DFT results

formula, system, functional, remark, length of the shortest ruthenium–hydrogen bond [Å], largest bonded Ru–H distance [Å], minimum Ru–Ru bond length [Å], maximum Ru–Ru bond length [Å], bond length between surface Ru and adsorbate Al [Å]
Ru(0001) surface with a monolayer of hydrogen adsorbed at fcc hollow sites, "surface Ru atom (bonded to 3 H and 9 Ru, and to Al of the adsorbate; 0.1 Å above the adsorbate-free surface's top heavy atom; one of 2 alike) beside intact adsorbed AlHMe2, coverage 0.99 per nm²", r2SCAN+rVV10, a bond of the surface opens, 1.69, 1.82, 2.67, 2.74, 2.70